Calculated properties

ωB97M-V/SMD//B3LYP-D4 run on second transition state in the aqueous cleavage of the Si-H bond of Si(GeH3)(OH)2-H (a cluster model of SiGe) by F⁻, 3 further explicit waters, etchant at 1 mol/L, associative path; at this point: Si-H breaks finished: Si-H Wiberg bond order (bond to the leaving group) = 0.11, intrinsic atomic orbital charge on the central Si = 1.58 e, intrinsic atomic orbital charge on the leaving H = -0.48 e
RPBE on rescaled r2SCAN geometries run on Nb2N [P-31m], H trapped at a vacancy of N, the lowest of the inequivalent N sites (remark: not checked against measurements) finished: log10 of the vacancies per host atom needed to trap half of the H (100 °C) = -8.3, log10 of the vacancies per host atom needed to trap half of the H (400 °C) = -4.8, log10 of the vacancies per host atom needed to trap half of the H (800 °C) = -3.2
r²SCAN run on Os [P63/mmc], free-standing 1.1 nm thick (11-20) film, 8 atomic layers, 300 K, current along [0001], by projection on atomic spheres (remark: the relaxation wasn't fully converged; magnetic here, unlike the bulk, perhaps spuriously; functionals differ widely on its moments) finished: share of the ballistic conductance (layer 1 from the top) = 16.9 %, share of the ballistic conductance (layer 2 from the top) = 11.2 %, share of the ballistic conductance (layer 3 from the top) = 11.0 %, share of the ballistic conductance (layer 4 from the top) = 10.8 %
PBEsol on r2SCAN geometries run on TiSi2 [Fddd], Sn migration by the vacancy mechanism, on Si's site, paired with a vacancy of Si, axes a < b < c (remark: the same calculation in r2SCAN missed its lab check) finished: activation energy of diffusion at a fixed vacancy concentration = 0.56 eV
r2SCAN+rVV10 run on clean Mo(110) surface, reaction BuPO3H2 → C4H10O3P* + H* (by C-H scission; BuPO3H2 = butylphosphonic acid), A = 1.12 nm² per cell finished: Bader charge of the reacting C atom at the transition state = -0.97 e, Bader charge of the reacting H atom at the transition state = -0.15 e
PBE0-D3(BJ) run on the gas-phase reaction ReO3Me + HF → ReO3F + CH4 (remark: not checked against measurements) finished: reaction enthalpy at 298 K = -55.5 kJ/mol, reaction entropy at 298 K and 1 bar = -5 J/(mol K)
transition-state theory on optB88-vdW//r2SCAN+rVV10 run on methylated amorphous SiO2 (a model of SiOCH), with 2.8 Si-CH3 and 1.4 OH per nm², tricarbonyl(trimethylenemethane)ruthenium adsorbed on a full inhibitor layer of pivalic acid (bound by tBuCOOH + OH* → C5H9O2* + H2O; 0.7 per nm²), 1.45 nm² cell (remark: not checked against measurements; one patch of a glass that a learned potential made; the slab may have a lower form; with estimated vibrations) finished: log10 of the rate constant of molecular desorption in s⁻¹ (150 °C) = 9.8, log10 of the rate constant of molecular desorption in s⁻¹ (250 °C) = 11.3, log10 of the rate constant of molecular desorption in s⁻¹ (350 °C) = 12.3
rev-vdW-DF2 run on Ni(111) with adsorbed CHCHCHCHCCHC finished: net Bader charge on the adsorbate = -1.10 e, work function change on adsorption (one adsorbate per 0.85 nm²) = -1.05 eV, highest harmonic wavenumber of the adsorbate = 3053 cm-1
DD-RSH-CAM run on ferroelectric TaLiO3, substitutional Zn impurity at the Li site (ZnLi) (remark: this method missed its lab check on levels) finished: emission width at 300 K (hole capture at charge 0) = 0.66 eV
r2SCAN+rVV10 run on hydroxylated m-ZrO2(-111) slab carrying 4.5 bridging OH per nm², reaction Mo(NMe2)4 → Mo(NMe2)3* + NMe2* (with further changes of bonds; Mo(NMe2)4 = tetrakis(dimethylamido)molybdenum), A = 1.33 nm² per cell (remark: other bonds change too) finished: length of the new Mo-O bond in the product = 1.84 Å, length of the new N-Zr bond in the product = 2.50 Å
harmonic transition-state theory on RPBE//rev-vdW-DF2 run on loss of one H atom from adsorbed CH2CHCCH2 to the Ir(211) surface, leaving CH2CHCCH* and H* finished: log10 of the forward rate constant in s⁻¹ (200 °C) = 5.7, log10 of the forward rate constant in s⁻¹ (300 °C) = 7.0, log10 of the forward rate constant in s⁻¹ (400 °C) = 7.9, log10 of the backward rate constant in s⁻¹ (300 °C, per site at unit coverages) = 4.2
r2SCAN+rVV10 run on AlN(10-10) with one NH2 on each surface Al atom and one H on each surface N atom, surface N atom (bonded to H and Al, and to Hf of the adsorbate; accepting an H bond from N, donating an H bond to N; level with the adsorbate-free surface's top heavy atom) beside the adsorbed product of the step N-H* + HfCl4 → N-HfCl3* + HCl, adsorbate coverage of 1.08 per nm² (remark: the product may have lower forms) finished: bond length N-H = 1.03 Å, bond length N-Al = 1.83 Å, bond length N-Hf (to the adsorbate) = 1.95 Å, hydrogen-bond length from H to its acceptor (accepted from N) = 2.23 Å, hydrogen-bond length from H to its acceptor (donated to N) = 2.04 Å
LDA run on ZrO2 + 6.25 at.% Ce (cation basis), orthorhombic Pbca, antipolar, epitaxially strained to the (001) plane of the polar phase at -3% biaxial strain, in its own lowest-energy orientation, single Zr30Ce2O64 SQS (remark: not checked against measurements) finished: shortest edge of the pseudocubic cell = 4.892 Å, middle edge of the pseudocubic cell = 5.072 Å, longest edge of the pseudocubic cell = 5.277 Å
r2SCAN + dilute-defect thermodynamics with r2SCAN vibrations run on Al3Sc [Pm-3m], interstitial Al, in an open site, not as a dumbbell, lowest such form found (remark: not checked against measurements) finished: log10 of the equilibrium concentration per lattice site at 400 °C (stoichiometric crystal) = -19.9, log10 of the equilibrium concentration per lattice site at 400 °C (0.2 at.% excess Al) = -17.5, log10 of the equilibrium concentration per lattice site at 400 °C (0.2 at.% excess Sc) = -22.2
r²SCAN run on AlFe(100) surface [Pm-3m], 17.0 Å slab, cut between atomic planes 1.42 Å apart, with Fe outermost on one side and Al on the other, reconstructed in a cell of 2.84 × 5.68 Å, on the side cut with Al outermost, for the outermost Al atom (remark: a lower, probably false magnetic state was set aside) finished: Bader charge = 1.52 e, shortest Al-Fe distance = 2.345 Å
r²SCAN run on a-InGaZnO4, Zn atom (neighbours O at 1.95, 1.99, 2.04 and 2.09 Å; nearest metal Ga at 2.78 Å; 2.13 Å from the defect) at an O vacancy (charge +2; the missing O was bonded to 1 Ga and 3 Zn; nearest metals Zn at 2.1 Å, Zn at 2.6 Å, Zn at 2.7 Å, Ga at 2.9 Å and In at 3.5 Å) (remark: such values missed their lab check; a learned potential made the glass) finished: quadrupole coupling C_Q of ⁶⁷Zn = 21.9 MHz, field-gradient asymmetry η = 0.32
transition-state theory on r2SCAN+rVV10 run on clean Co(0001) surface, bis(cyclopentadienyl)dihydridomolybdenum adsorbed, lateral cell area 0.84 nm², under 10 Pa of gas (remark: crowded by its periodic images; the adsorbed molecule has a nearly broken bond) finished: log10 of the equilibrium fractional coverage by the intact molecule, ignoring reactions (250 °C) = 0.0
RPBE on rescaled r2SCAN geometries run on RhSi [P213], unsupported nanowire of diameter 0.59 nm with its axis along [100], made, 10 atoms per unit cell, composition Rh5Si5, T = 300 K, transport along the wire axis (remark: not checked against measurements; partly reconstructed from the ideal cut) finished: ballistic conductance (Fermi level shifted by -0.2 eV) = 1.47 G₀, ballistic conductance (Fermi level shifted by -0.1 eV) = 1.02 G₀, ballistic conductance (Fermi level shifted by +0.1 eV) = 1.00 G₀, ballistic conductance (Fermi level shifted by +0.2 eV) = 1.01 G₀
r2SCAN+rVV10 run on clean Cu(111) surface, tetrakis(dimethylamido)hafnium adsorbed on a full inhibitor layer of butylamine (bound by BuNH2 → C4H10N* + ½ H2; 6.1 per nm²), less one molecule per cell,, A = 1.48 nm² per cell finished: shortest distance from the molecule's H to an inhibitor's H = 2.18 Å, height of the precursor's Hf above the undisturbed layer's top heavy atom = 2.8 Å, net Bader charge of the adsorbed molecule = 0.01 e
r2SCAN-D4//ωB97X-D3(BJ) run on dissociative (e,2e) reaction of gas-phase NbOCl3 leading to neutral NbOCl2 and the Cl⁺ ion (remark: not checked against measurements) finished: thermochemical threshold energy at 0 K = 17.64 eV
optB88-vdW//rev-vdW-DF2 run on reaction Mo(N(CH3)2)4(g) + 2 SiH3N(CH3)2(g) → MoSi2(s) + 6 CH3NCH2(g) + 6 H2(g) (remark: this method missed its lab check, putting depositions too far uphill) finished: electronic reaction energy = 4.93 eV, reaction free energy with each gas at 1 bar (200 °C) = -1.94 eV, reaction free energy with each gas at 1 bar (300 °C) = -3.13 eV, reaction free energy with each gas at 1 bar (400 °C) = -4.34 eV
harmonic transition-state theory on RPBE//rev-vdW-DF2 run on loss of one I atom from adsorbed AlFI2 to the Al/Co-terminated CoAl(110) surface, leaving AlFI* and I* (remark: a bond is so stretched that an adsorbate may be little more than its pieces) finished: log10 of the backward rate constant in s⁻¹ (300 °C, per site at unit coverages) = 6.8
ωB97M-V//ωB97X-D3(BJ) run on gas-phase dissociation MoMeCl3⁺ → MoMeCl2 + Cl⁺ (remark: not checked against measurements) finished: dissociation energy at 0 K = 8.14 eV
PBE0-D3(BJ) run on gas-phase reaction Ru(C6H6)(dmbd) → Ru(C6H6) + dmbd, dmbd: 2,3-dimethylbutadiene (remark: not checked against measurements) finished: bond dissociation enthalpy at 298 K = 347.3 kJ/mol, reaction entropy at 298 K and 1 bar = 196 J/(mol K)